Computed values

Compound; Case; Functional; Remark; Force pulling the departing fragment back (at 137.69 fs) [eV/Å]; Force pulling the departing fragment back (at 167.68 fs) [eV/Å]; Force pulling the departing fragment back (at 203.68 fs) [eV/Å]; Force pulling the departing fragment back (at 236.68 fs) [eV/Å]; Force pulling the departing fragment back (at 272.68 fs) [eV/Å]; Force pulling the departing fragment back (at 308.68 fs) [eV/Å]
chlorinated monoclinic HfO2(-111), with 2.3 terminal Cl and 6.9 bridging Cl per nm²; recoil ejection of HfCl from the surface, kick along the outward normal to the group HfCl as a whole with ligands that it shared with its neighbours, which has 6 Hf-O, 1 Hf-Cl and 1 Cl-Hf bonds to the surface and whose Hf lies 2.88 Å below the highest atom, 1.31 nm² cell at 0 K, one trajectory after a recoil of 15.58 eV, the departing fragment being the kicked atoms with any ligands that hung on them, less any that have broken away; r2SCAN molecular dynamics; may be off, as the trajectory didn't conserve energy well; 1.89; 1.06; -0.62; 0.43; -0.78; 0.02